First-principles data

WC gives a sheet of VTe2 a density of states within about 0.2 eV of the Fermi energy of 0.668 states/eV per atom, a spin polarization near the Fermi level of -21.01 % and a highest spin magnetic moment among all atomic sites of 0.606 μB.
r2SCAN+D3(BJ) predicts that YOBiS2 in #129 has a formation enthalpy of -2.01 eV/atom.
MACE-MPA-0 (machine-learned potential) gives La2FeAlO6 in #148 (remark: without LO-TO splitting) a highest phonon wavenumber at q = 0 (without LO–TO splitting) of 586 cm^-1.
HSE06@PBE gives GeSi2N4 in #6 (-1.5% strain applied along the [100] axis) a calculated smallest direct gap of 5.406 eV.
PET-OMat-S (machine-learned potential) predicts that FeCo3 in Pm-3m has a Voigt–Reuss–Hill shear modulus of 76.10 GPa, an E_Hill of 200.5 GPa, an elastic stiffness coefficient c11 of 234.8 GPa, an elastic stiffness coefficient c12 of 156.7 GPa, an elastic stiffness coefficient c44 of 118.7 GPa and a Poisson's ratio from the Hill-averaged bulk and shear moduli of 0.317.
MACE-MPA-0+D3(BJ) (machine-learned potential) gives BaPbTi2O6 in #25 (remark: doubtful: it relaxed to a cell whose proportions differ from the given one's by over 8%) a volume per atom of 13.0 Å³/atom.
rigid-ion Morse (force field) gives orthorhombic BaTiO3 (biaxially strained by -4.5% in the (010) plane, cell otherwise fixed) (remark: doubtful) an E(ε) − E(0) of 73.53 meV per atom and a mean in-plane normal stress in the tension-positive convention of -22.85 GPa.
DFT-r2SCAN gives AuNiO2 in #194 a total magnetic moment per atom of 0.25 Bohr magnetons per atom.